Simulation summary

| Compound | Space group | Theory | Remark | Bulk modulus B [GPa] |
|---|---|---|---|---|
| antiperovskite Ti3InC | - | r2SCAN | - | 156 |
| HfTiCo2W2 | Imm2, #44 | PBEsol | - | 222 |
| MnNi7 | Fm-3m | HSE06 | - | 157 |
| Mn3Pb | Pm-3m, #221 | SevenNet-0 (machine-learned potential) | not the ground state | 78 |
| PdAu2In | I-4m2, #119 | HSE06 | - | 137 |
| CsRbLi2Te2 | P4mm, #99 | PET-OMat-S (machine-learned potential) | - | 16 |
| ScAlIr2 | P4/mmm, #123 | PBEsol | - | 212 |
| Sn6S3Te2Se | Cm, #8 | PET-MAD-S 1.6 (machine-learned potential) | - | 27 |
| Y2Cu3Zn | R-3m, #166 | PBEsol | - | 92 |
| V6AgNi | Pm-3, #200 | PBEsol | - | 201 |
| Zr2Ta2Rh | I4/mmm, #139 | PET-OMAD-S (machine-learned potential) | - | 148 |
| AuAlS2 | R-3m, #166 | LDA | - | 92 |
| In4AlAs4Sb | R3m, #160 | PET-OMat-S (machine-learned potential) | - | 47 |
| BaMgAu2Al2 | P-3m1 | PET-MAD-S 1.6 (machine-learned potential) | - | 66 |
| Cd4MgTe5 | R-3m, #166 | PET-OMAD-S (machine-learned potential) | - | 50 |
| TaWMo2As4 | Amm2, #38 | PET-OMat-S (machine-learned potential) | - | 184 |